Computed values

We ran B2GP-PLYP-D3(BJ)//ωB97X-D3(BJ) on the gas-phase electron–GaH2 collision process yielding the GaH⁺ fragment ion, a neutral H atom and 2 free electrons (remark: not checked against measurements) and found that its thermodynamic threshold energy at 0 K is 9.99 eV.
We ran ωB97M-V//ωB97X-D3(BJ) on dissociative electron attachment to gas-phase IrOBr3 yielding IrOBr2⁻ + Br (remark: not checked against measurements) and found that its thermodynamic threshold energy at 0 K is -1.37 eV.
We ran ωB97M-V//ωB97X-D3(BJ) on the gas-phase dissociative ionization e⁻ + AlMeCl → AlCl⁺ + CH3 + 2 e⁻ (remark: not checked against measurements) and found that its thermodynamic threshold energy at 0 K is 10.61 eV.
When the gas-phase dissociative electron attachment e⁻ + Al(MeCp)Me2 → AlMe2⁻ + MeCp is calculated with r²SCAN-D4//ωB97X-D3(BJ) (remark: not checked against measurements), the thermodynamic threshold energy at 0 K is 2.44 eV.
When the gas-phase ion-pair formation e⁻ + InMe2(CF3) → InMe2⁺ + CF3⁻ + e⁻ is calculated with B2GP-PLYP-D3(BJ)//ωB97X-D3(BJ) (remark: not checked against measurements), the thermodynamic threshold energy at 0 K is 6.87 eV.
When the gas-phase dissociative ionization e⁻ + GaH2(NMe3) → GaH2⁺ + NMe3 + 2 e⁻ is calculated with r²SCAN-D4//ωB97X-D3(BJ) (remark: not checked against measurements), the thermodynamic threshold energy at 0 K is 8.14 eV.
When the gas-phase dissociative ionization e⁻ + SbH2(NEtMe) → SbH(NEtMe)⁺ + H + 2 e⁻ is calculated with PBE0-D3(BJ)//ωB97X-D3(BJ) (remark: not checked against measurements), the thermodynamic threshold energy at 0 K is 9.18 eV.
When the gas-phase dissociative ionization e⁻ + CoCl2(NHMe2) → CoCl2⁺ + HNMe2 + 2 e⁻ is calculated with r²SCAN-D4//ωB97X-D3(BJ) (remark: not checked against measurements), the thermodynamic threshold energy at 0 K is 11.29 eV.
We ran r²SCAN-D4//ωB97X-D3(BJ) on the gas-phase electron–MoO2Cl2 collision process yielding the MoOCl2⁺ fragment ion, a neutral O atom and 2 free electrons (remark: not checked against measurements) and found that its thermodynamic threshold energy at 0 K is 15.37 eV.
When electron-impact dissociative attachment of GaCl2 gas forming GaCl and Cl⁻ is calculated with PBE0-D3(BJ)//ωB97X-D3(BJ) (remark: not checked against measurements), the thermodynamic threshold energy at 0 K is -1.41 eV.
When the gas-phase ion-pair process e + ClO3F → ClO2F⁺ + O⁻ + e with the cation as an ion–neutral complex is calculated with CCSD(T)//ωB97X-D3(BJ) (remark: not checked against measurements), the thermodynamic threshold energy at 0 K is 13.06 eV.
When the gas-phase dissociative ionization e⁻ + C2F3 → CF2⁺ + CF + 2 e⁻ (parent molecule: trifluorovinyl radical) is calculated with CCSD(T)//ωB97X-D3(BJ) (remark: not checked against measurements), the thermodynamic threshold energy at 0 K is 14.10 eV.